Within PBEsol, the (001) cubic WSTe surface in #216 (d_slab = 10.2 Å) is found to have a work function of 4.81 eV.

the (010) monoclinic Au4Sn2Bi3 surface in #12 (d_slab = 4.2 Å) was studied in r²SCAN, where its work function equals 4.48 eV.

The (110) surface of Ta2MoGa in P4/mmm (4.7 Å film) was studied in HSE06, where its work function equals 4.91 eV.

Within HSEsol+SOC, the (110) surface of TaCu2Zn3 in P4/mmm (8.0 Å film) is found to have a work function of 4.43 eV.

the (110) cubic MgRuRhSi surface in #216 (d_slab = 10.5 Å) was studied in r²SCAN, where its work function equals 4.30 eV.

A freestanding sheet of monoclinic VSn3S3Se5 in #6 (1L) was studied in rVV10, where its work function equals 5.71 eV.

Within HSE12s, tin on the gallium site (Sn_Ga) in a sheet of RhGaSe3 (site fraction 1/4) is found to have a work function of 5.32 eV.

A slab cut parallel to the (100) plane of Pd4Au5 (roughly 8 Å in thickness, a {110} face of the cubic parent, outermost gold substituted with silver) was studied in HSE12s+SOC, where its work function equals 4.67 eV.